Sc2CuZn3 in Pmm2 by DFT-r2SCAN => formation energy -0.36 eV per atom
RbPdPuTe3 in P21/m by r2SCAN+rVV10 => formation energy -0.99 eV per atom
Na2Mn2As2O in I4/mmm, No. 139 by DFT-r2SCAN => formation energy -0.93 eV per atom
Gd3FeGaS7 in P63, No. 173 by DFT-r2SCAN => formation energy -1.74 eV per atom
NaLiMoCl6 in P-31c, No. 163 by r2SCAN+U => formation energy -1.52 eV per atom
MgNiIn4 in I4/mcm, No. 140 by DFT-r2SCAN => formation energy -0.12 eV per atom
ScZn2 in P63/mmc, No. 194 by DFT-r2SCAN => formation energy -0.39 eV per atom
C14H13N2O6V in P-1, No. 2 by r2SCAN+rVV10 => formation energy -0.38 eV per atom